First-principles data

trigonal CdZnTe₂ [P3m1], +0.75% biaxial strain in the (0001) plane | PBE | strain normal to the (0001) plane: -0.443 %
rhombohedral LaYB₆C₆ [R3m], +2% biaxial strain in the (0001) plane | PBEsol | strain normal to the (0001) plane: -2.129 %
trigonal GaBP₂ [P3m1], -1.6% biaxial strain in the (0001) plane | PBEsol | strain normal to the (0001) plane: 0.438 %
trigonal Cd₄SeTe₃ [P3m1], +2% biaxial strain in the (0001) plane | PBE | strain normal to the (0001) plane: -1.497 %
trigonal Se [P3₁21], -1% biaxial strain in the (0001) plane | PBE+D3(BJ) | strain normal to the (0001) plane: 0.575 %
trigonal TiTaAlC [P3̄m1], -3% biaxial strain in the (0001) plane | PBEsol | strain normal to the (0001) plane: 1.793 %
Zn2Sc3AlO8 [R-3m], -1% biaxial strain in the (0001) plane | PBEsol | strain normal to the (0001) plane: 0.679 %
hexagonal Pd₆GeSi₂ [P6̄], -1.5% biaxial strain in the (0001) plane | PBE | strain normal to the (0001) plane: 2.362 %
Pt4Bi7Sb [R3], +1.6% biaxial strain in the (0001) plane | PBEsol | strain normal to the (0001) plane: -1.953 %
trigonal MgZn₅O₆ [P3m1], +2% biaxial strain in the (0001) plane | PBE | strain normal to the (0001) plane: -1.971 %
LiFe6Ga4 [R-3m], -3% biaxial strain in the (0001) plane | PBEsol | strain normal to the (0001) plane: 1.254 %
hexagonal ThGa₂ [P6/mmm], +0.75% biaxial strain in the (0001) plane | PBEsol | strain normal to the (0001) plane: -0.782 %
trigonal Hf₂NbO₆ [P3̄m1], -1.5% biaxial strain in the (0001) plane | r2SCAN | strain normal to the (0001) plane: 1.960 %
Ti2Sn3S5Se5 [P3m1], +1.5% biaxial strain in the (0001) plane | PBE+D3(BJ) | strain normal to the (0001) plane: -1.143 %
trigonal Cd₂Zn₆S₇Se [P3m1], +1.6% biaxial strain in the (0001) plane | PBEsol (remark: doubtful) | strain normal to the (0001) plane: -0.993 %
rhombohedral Al₅PAs₄ [R3m], +1% biaxial strain in the (0001) plane | PBE | strain normal to the (0001) plane: -0.484 %
trigonal Ge₂SbGaTe₅ [P3m1], +1.5% biaxial strain in the (0001) plane | rev-vdW-DF2 | strain normal to the (0001) plane: -1.772 %
rhombohedral Rb₄PtPdF₁₂ [R3̄m], -1.6% biaxial strain in the (0001) plane | PBE | strain normal to the (0001) plane: 1.429 %
trigonal SnGe [P3m1], +2.4% biaxial strain in the (0001) plane | PBEsol | strain normal to the (0001) plane: -1.174 %
alpha-Ge₃N₄, -2.4% biaxial strain in the (0001) plane | PBE | strain normal to the (0001) plane: 1.575 %
trigonal Co₅PdNi₄ [P3m1], -0.75% biaxial strain in the (0001) plane | PBEsol | strain normal to the (0001) plane: 0.486 %
trigonal GeBi₂Sb₂Te₇ [P3̄m1], -0.5% biaxial strain in the (0001) plane | rev-vdW-DF2 | strain normal to the (0001) plane: 0.517 %
rhombohedral TiV₃O₆ [R3], +0.5% biaxial strain in the (0001) plane | PBEsol | strain normal to the (0001) plane: -0.467 %
trigonal TaSnS₂Se₂ [P3m1], -1.6% biaxial strain in the (0001) plane | PBE+D3(BJ) | strain normal to the (0001) plane: 0.898 %
trigonal Ga₂PAs [P3m1], +3% biaxial strain in the (0001) plane | PBEsol | strain normal to the (0001) plane: -1.042 %
MoReS2Te2 [P3m1], -4.5% biaxial strain in the (0001) plane | PBE+D3(BJ) | strain normal to the (0001) plane: 3.151 %
trigonal In₃GaTeSe₃ [P3m1], +2.4% biaxial strain in the (0001) plane | PBE+D3(BJ) | strain normal to the (0001) plane: -1.737 %
NiAs-type MoN, -2% biaxial strain in the (0001) plane | PBEsol | strain normal to the (0001) plane: 1.095 %
trigonal WTiSSe₃ [P3m1], -3% biaxial strain in the (0001) plane | PBE+D3(BJ) | strain normal to the (0001) plane: 1.470 %
rhombohedral Hf₂PtNiSn₂ [R3m], +1.5% biaxial strain in the (0001) plane | PBEsol | strain normal to the (0001) plane: -1.069 %
rhombohedral BiSb₇Te₁₂ [R3m], +1% biaxial strain in the (0001) plane | PBE+D3(BJ) | strain normal to the (0001) plane: -1.107 %
ScAlO3 [R3c], -1.5% biaxial strain in the (0001) plane | PBEsol | strain normal to the (0001) plane: 1.230 %